Computed values

When cubic Ag2IrBr6 (space group Fm-3m) (on the lattice of K2IrBr6) is calculated with rMGGAC, the density of states within about 0.2 eV of the Fermi energy is 0.901 states/eV per atom. We ran DFT (r2SCAN) on tetragonal Ti2Mo2Ru (space group I4/mmm) and found that its density of states within about 0.2 eV of the Fermi energy is 0.476 states/eV per atom. When tetragonal Ba2TaO4 (space group I4/mmm) is calculated with HSE12s, the density of states within about 0.2 eV of the Fermi energy is 0.252 states/eV per atom. We ran SOGGA11 on monoclinic TaNb2Si3Ge3 (space group C2) and found that its density of states within about 0.2 eV of the Fermi energy is 0.398 states/eV per atom. When cubic TiCo4Pt (space group F-43m) is calculated with DFT-PBEsol, the density of states within about 0.2 eV of the Fermi energy is 1.515 states/eV per atom, the spin polarization near the Fermi level is -70.73 %, the Hill shear modulus is 88.49 GPa, the Hill Young's modulus EH is 235.2 GPa, the elastic tensor component C11 is 338.9 GPa and the elastic tensor component C12 is 173.8 GPa. When monoclinic Pt2Ni3Al5 (space group P2/m) (-1.2% uniaxial strain along [001]) is calculated with DFT (r2SCAN), the density of states within about 0.2 eV of the Fermi energy is 0.338 states/eV per atom, the ΔE vs. the undeformed cell is 0.792 meV atom⁻¹ and the longitudinal stress in uniaxial tension (+) or compression (−) is -1.369 GPa. We ran PBEsol+D3(BJ)-ATM on monoclinic Nb2Se3 (space group P2_1/m) (+1.2% biaxial strain in the (100) plane) and found that its density of states within about 0.2 eV of the Fermi energy is 0.441 states/eV per atom, its ΔE vs. the undeformed cell is 3.066 meV atom⁻¹ and its mean in-plane stress (negative in compression) is 2.145 GPa. We ran optB88-vdW on trigonal Mo2VS4Se2 (space group P3m1) and found that its density of states within about 0.2 eV of the Fermi energy is 0.135 states/eV per atom, its spin polarization near the Fermi level is -5.27 % and its largest local spin magnetic moment μ_spin is 0.936 μB. We ran DFT-PBEsol on Ru3Rh4Co (space group Amm2) and found that its density of states within about 0.2 eV of the Fermi energy is 1.254 states/eV per atom and its largest local spin magnetic moment μ_spin is 0.000 μB. We ran DFT (LDA) on tetragonal Mo2Al3 (space group I4/mmm) (at 6 GPa) and found that its density of states within about 0.2 eV of the Fermi energy is 0.533 states/eV per atom. When Sc3Au2Zn4 (space group C2/m) is calculated with DFT (r2SCAN), the density of states within about 0.2 eV of the Fermi energy is 0.490 states/eV per atom. We ran DFT (LDA) on trigonal Pd2AuAgSn4 (space group P-3m1) and found that its density of states within about 0.2 eV of the Fermi energy is 0.381 states/eV per atom. When tetragonal Fe6InSb (space group P4/mmm) is calculated with HSE12s, the density of states within about 0.2 eV of the Fermi energy is 0.243 states/eV per atom, the spin polarization near the Fermi level is -38.95 % and the largest local spin magnetic moment μ_spin is 3.227 μB. When tetragonal Mo3Pt5 (space group P4/mmm) is calculated with DFT (r2SCAN), the density of states within about 0.2 eV of the Fermi energy is 0.699 states/eV per atom. When tetragonal RuCo8 (space group I4/mmm) is calculated with DFT (r2SCAN), the density of states within about 0.2 eV of the Fermi energy is 0.710 states/eV per atom, the spin polarization near the Fermi level is -50.60 % and the largest local spin magnetic moment μ_spin is 1.896 μB. We ran DFT (LDA) on TaV2C2 (space group Immm) and found that its density of states within about 0.2 eV of the Fermi energy is 0.492 states/eV per atom.